Calculated properties

Q: What does optB86b-vdW give for Ni2Co2GeSi3 [Pm, No. 6]?
A: The electronic density of states near the Fermi level (within about 0.2 eV) is 0.377 states/eV per atom.

Q: What does r²SCAN give for TiS [R-3m, No. 166]?
A: The electronic density of states near the Fermi level (within about 0.2 eV) is 0.763 states/eV per atom.

Task: estimate the optB88-vdW result for SnPTe3 [C2/m, No. 12] (remark: doubtful).
Answer: electronic density of states near the Fermi level (within about 0.2 eV) 0.185 states/eV per atom

Q: What does PBEsol give for SnIn3Au2 [R3m, No. 160] (+1.5% uniaxial strain along [1-100], other dimensions held)?
A: The electronic density of states near the Fermi level (within about 0.2 eV) is 0.360 states/eV per atom, the total energy per atom referenced to zero strain is 1.595 meV atom⁻¹ and the uniaxial normal stress (compression negative) is 1.381 GPa.

Q: What does PBEsol give for a sheet of SnTaS4 (+0.75% uniaxial strain in its plane, at right angles to a shortest lattice vector)?
A: The electronic density of states near the Fermi level (within about 0.2 eV) is 0.417 states/eV per atom, the total energy per atom referenced to zero strain is 0.420 meV atom⁻¹ and the in-plane uniaxial stress (+ tensile, − compressive) is 0.519 N/m.

Q: What does PBE give for CuBiO2 [R-3m] (remark: doubtful)?
A: The electronic density of states near the Fermi level (within about 0.2 eV) is 0.129 states/eV per atom.

Task: estimate the LDA result for CuGaSe2 [I41/amd].
Answer: electronic density of states near the Fermi level (within about 0.2 eV) 0.404 states/eV per atom and structural energy difference relative to the I-42d form 191.1 meV atom⁻¹

Task: estimate the LDA result for Sn2CaLi [F-43m, No. 216].
Answer: electronic density of states near the Fermi level (within about 0.2 eV) 0.458 states/eV per atom and average Fermi velocity 5.611 10⁵ m/s

Task: estimate the vdW-DF-cx result for HfVSi2 [P21/m, No. 11].
Answer: electronic density of states near the Fermi level (within about 0.2 eV) 0.579 states/eV per atom

Task: estimate the PBE result for ordered TiSi0.5Ge0.5 [P2/m, No. 10] (-1.2% uniaxial strain along [100]).
Answer: electronic density of states near the Fermi level (within about 0.2 eV) 0.582 states/eV per atom, average Fermi velocity 3.384 10⁵ m/s, total energy per atom referenced to zero strain 0.793 meV atom⁻¹ and uniaxial normal stress (compression negative) -1.549 GPa

Q: What does GFN1-xTB (tight binding) give for TiSSe [P-3m1, No. 164] (+2% uniaxial strain along [1-100], other dimensions held) (remark: doubtful: it relaxed to a cell whose proportions differ from the given one's by over 8%)?
A: The electronic density of states near the Fermi level (within about 0.2 eV) is 0.630 states/eV per atom, the total energy per atom referenced to zero strain is 2.587 meV atom⁻¹ and the uniaxial normal stress (compression negative) is 1.882 GPa.

Task: estimate the PBE result for a sheet of ReMoS4.
Answer: electronic density of states near the Fermi level (within about 0.2 eV) 0.483 states/eV per atom

Q: What does SCAN give for In3Ag3Mg2 [P-6m2, No. 187]?
A: The electronic density of states near the Fermi level (within about 0.2 eV) is 0.281 states/eV per atom.

Task: estimate the LDA result for Ta2HfVSi2 [Amm2, No. 38] (at 6 GPa).
Answer: electronic density of states near the Fermi level (within about 0.2 eV) 0.686 states/eV per atom

Q: What does PBEsol give for W3NbC2N2 [Pmm2, No. 25] (-2% biaxial strain in the (001) plane)?
A: The electronic density of states near the Fermi level (within about 0.2 eV) is 0.222 states/eV per atom, the total energy per atom referenced to zero strain is 24.37 meV atom⁻¹ and the average in-plane normal stress (+ tensile, − compressive) is -19.16 GPa.

Q: What does LAK give for CuIr [R-3m, No. 166]?
A: The electronic density of states near the Fermi level (within about 0.2 eV) is 1.171 states/eV per atom and the average Fermi velocity is 3.625 10⁵ m/s.

Task: estimate the PBEsol result for Cu3Ni [Cmmm, No. 65] (-1.2% biaxial strain in the (100) plane).
Answer: electronic density of states near the Fermi level (within about 0.2 eV) 0.499 states/eV per atom, average Fermi velocity 4.971 10⁵ m/s, total energy per atom referenced to zero strain 3.138 meV atom⁻¹ and average in-plane normal stress (+ tensile, − compressive) -3.615 GPa

Task: estimate the PBE result for In5Zn [R32, No. 155] (+1% biaxial strain in the (0001) plane).
Answer: electronic density of states near the Fermi level (within about 0.2 eV) 0.462 states/eV per atom

Q: What does PBEsol give for CuAgLa2Ge4 [P-4m2, No. 115]?
A: The electronic density of states near the Fermi level (within about 0.2 eV) is 0.678 states/eV per atom.

Task: estimate the PBEsol result for HfN [F-43m].
Answer: electronic density of states near the Fermi level (within about 0.2 eV) 0.319 states/eV per atom, Hill shear modulus 87.51 GPa, Young's modulus (Voigt–Reuss–Hill average) 230.4 GPa, structural energy difference relative to the P63/mmc form 330.9 meV atom⁻¹, Poisson's ratio νH in the Hill approximation 0.317 and polycrystalline longitudinal elastic wave velocity vl 5.412 km s⁻¹
In experiments on HfN (Fm-3m), the shear modulus is 141 GPa (isotropic average). In experiments on HfN (cubic, Fm-3m), the Poisson's ratio is 0.25. In experiments on HfN (rock salt, Fm-3m), the Young's modulus is 411 GPa.

Task: estimate the WC result for In2Co2AuNi [P3m1, No. 156].
Answer: electronic density of states near the Fermi level (within about 0.2 eV) 0.880 states/eV per atom, spin polarization P close to the Fermi level -45.44 % and maximum spin magnetic moment on a single atom 0.979 μ_B

Task: estimate the r²SCAN result for VNb3N4 [Pm-3m, No. 221] (remark: doubtful: the run may have ended in a false, metastable or unconverged electronic or spin state).
Answer: electronic density of states near the Fermi level (within about 0.2 eV) 0.584 states/eV per atom and maximum spin magnetic moment on a single atom 0.000 μ_B

Q: What does WC give for Ni2Co2SbAs3 [Pmm2, No. 25] (at 20 GPa)?
A: The electronic density of states near the Fermi level (within about 0.2 eV) is 0.525 states/eV per atom.

Q: What does PBEsol give for Zn2La [P6/mmm, No. 191] (+0.75% shear strain between [1-100] and [0001])?
A: The electronic density of states near the Fermi level (within about 0.2 eV) is 0.825 states/eV per atom, the average Fermi velocity is 4.038 10⁵ m/s, the total energy per atom referenced to zero strain is 0.079 meV atom⁻¹ and the shear stress component is 0.166 GPa.